1T-hafnium(IV) sulfide in P-3m1, No. 164; GW (G₀W₀@LDA); calculated bandgap energy: 1.81 eV [expt.: band gap 1.9 eV]
NaBe2Ge2 in P4/nmm, No. 129; SCAN (remark: doubtful: it includes the strain energy of another functional's geometry); heat of formation: 0.02 eV per atom
elemental ruthenium in Fm-3m, No. 225, at a pressure of 4 GPa; DFT (PBE) (remark: doubtful); mean carrier speed at the Fermi energy: 6.769 10⁵ m/s
Hf2Ti2CN3 in R-3m, No. 166; r2SCAN meta-GGA; N(E) within ~0.2 eV of EF: 0.305 states/eV per atom
Hf2SSe3, sheet, +6% biaxial strain in its plane; DFT (PBEsol); VBM depth below vacuum: 6.09 eV
Ca3SnSe4 in Pmmm; SCAN; volume per atom: 26.5 A^3/atom
Mo2NbCN2 in Pm, on the lattice of Ta2NbCN2; LAK; N(E) within ~0.2 eV of EF: 0.405 states/eV per atom
CrNiSe2 in P-3m1, No. 164; HSE06 hybrid DFT; calculated bandgap energy: 0.00 eV